DFT results

When the reaction O(surface) + 2 HF(g) → 2 F(surface) + H2O(g) on initially bare MgO(100) with 8.5 O per nm² removed and 2 F put in place of each (1.41 nm² cell) is calculated with rev-vdW-DF2//r2SCAN+rVV10 (remark: not checked against measurements; a rebuilt layer, which a real surface needn't reach), the mean ΔE_rxn from zero up to this coverage is -2.17 eV and the avg. reaction energy, initial coverage 5.7 nm⁻², final coverage as stated is -2.23 eV.

When CrF(g) + e⁻ → Cr(g) + F⁻(g) is calculated with ωB97M-V//ωB97X-D3(BJ) (remark: not checked against measurements), the 0 K thermochemical limit for the reaction is 1.63 eV.

When oxygen-doped P6₃mc GaN with 2.08% substitution on the nitrogen sublattice (9.2×10²⁰ dopant atoms/cm³) (periodic array of neutral dopants, at the undoped r2SCAN lattice, no spin-orbit coupling) is calculated with LAK on r2SCAN geometries (remark: not checked against measurements), the doping-induced valence band edge shift (aligned at the host cores) is -0.045 eV, the Bloch character retained by the valence band edge is 97 %, the fraction of the valence band edge state on oxygen is 0.4 %, the EC(doped) − EC(undoped) with the host cores aligned is -0.145 eV, the spectral weight retained by the conduction band edge is 97 % and the atom-projected weight of O at the conduction band edge EC is 1.7 %.

We ran r2SCAN on an In atom (bonded to 5 O at 2.04 to 2.25 Å) (the higher in coupling of 2 such) in amorphous In-Ga-O with In:Ga = 3:1 (defect-free, quenched sample 1) (remark: such values missed their lab check, which had only other elements; a learned potential made the glass) and found that its ¹¹⁵In quadrupolar coupling constant C_Q is 241 MHz and its EFG asymmetry parameter η is 0.27.

We ran r2SCAN + harmonic transition-state theory on near-interface regular Si–O bond, a-SiO₂ on a-InGaZnO₄ (0.4 Å into the amorphous InGaZnO4 from interface 1, total charge 0, reaction: Si-O + H2 → Si-H + H-O) (remark: one path at one site in one model; only H's modes are counted; no tunnelling; not checked against measurements) and found that its forward kinetic isotope effect, kH/kD, at 125 °C is 1.9, its forward kinetic isotope effect, kH/kD, at 400 °C is 2.0, its reverse H/D kinetic isotope effect at 125 °C is 3.2 and its reverse H/D kinetic isotope effect at 400 °C is 2.2.

We ran HSE06 on HSE06+D3(BJ) geometries on an O atom (bonded to 4 Al at 1.83 to 2.06 Å; 3.1 Å into the amorphous Al2O3 from the interface) in a stack of a-Al₂O₃/ML-WSe₂ (remark: one small model of the interface) and found that its q_O (IAO, ground state) is -0.88 e.

When the reactant complex (RC) for the abstraction TiF₄(g) + CH₃(g) → TiF₃(g) + CH₃F(g) (doublet) is calculated with ωB97X-D3(BJ), the d(Ti–F) for the bond broken by the reaction is 1.75 Å, the MBO of the Ti–F bond that breaks in the reaction is 0.97, the distance between the C and F atoms that become bonded in the reaction is 2.96 Å and the Mayer bond index of the C-F bond that the reaction creates is 0.00.

We ran PBEsol on zincblende Al₀.₈₃Sc₀.₁₇N containing compensating cation vacancies (4.17% of cation sites) and nitrogen vacancies (4.17% of nitrogen sites) (stress-free, one quasi-random Al38Sc8N46 cell) and found that its a-axis lattice parameter is 4.464 Å.